CsSbS2 in P21/c by r²SCAN+rVV10 => ρ 4.12 g/cm³, decomposition energy (negative if stable) -25 meV atom⁻¹, cohesive energy (E_coh) 3.31 eV per atom
Pd4Sc3 in R-3, no. 148 by DFT (r2SCAN) => magnetic moment 0.0 μB per atom
cyanogen in Pbca, no. 61 by hybrid DFT (HSE06) => calculated lowest direct bandgap 6.23 eV
CoTi2O5 in Cmcm by r²SCAN+U (on a learned potential's structures, which DFT didn't relax again where its forces were small, with any size correction from that potential's own relaxations) => migration barrier E_m for 3D O diffusion by the vacancy mechanism 1.47 eV
NiTi2 in Fd-3m, no. 227 by DFT (r2SCAN) => bulk modulus B 151 GPa
Be8Cd8Ge16BiP31 in P1, no. 1 by r²SCANh => E_form -0.2 eV per atom
Mn2Sb3O6Cl in P2/c, no. 13 by r²SCAN+U+rVV10 => ρ 5.04 g/cm³, decomposition energy (negative if stable) -9 meV atom⁻¹
hexagonal antiperovskite Ba3SbN by G0W0 from r²SCAN (with r²SCAN's spin-orbit coupling added) => calculated lowest direct energy gap at the G0W0 level including spin–orbit interaction 1.41 eV, calculated offset of the smallest direct gap above the band gap in G0W0 with SOC 0.00 eV
TlPr3N in Pm-3m, no. 221 by DFT (r2SCAN) => E_form -0.9 eV per atom
RuHoGe in Pnma, no. 62, (101) surface by DFT (r2SCAN) (remark: on (101), C next to Ho and Ru, H to Ru) => r2SCAN activation energy for dissociation of adsorbed CH4 0.58 eV, dissociative adsorption barrier of gas-phase CH4 (r2SCAN) 0.335 eV, energy of the CH4 dissociation transition state with the r2SCAN functional 0.33 eV
chalcostibite copper antimony disulfide by hybrid DFT (HSE06) => calculated E_g 1.6 eV [measured: optical gap = 1.5 eV (surface oxidised to antimony oxide, optical measurements)]
CrCu16Ca7S16 in C2/m, no. 12 by r²SCANh => ρ 4.56 g/cm³, decomposition energy (negative if stable) 28 meV atom⁻¹
Ir3Si2 in P-3m1, no. 164 by DFT (r2SCAN) => bulk modulus B 264 GPa
As3Se4 in R-3m, no. 166, (11-23) surface by r²SCAN+D4 => γ_surf 0.1 J m-2
AlZr4Si in I422, no. 97, (101) surface by RPBE => non-dissociative N2 adsorption energy with the RPBE functional -2.53 eV
Co3Mo2Si Laves phase, (11-23) surface by DFT (r2SCAN) => γ_surf 2.8 J m-2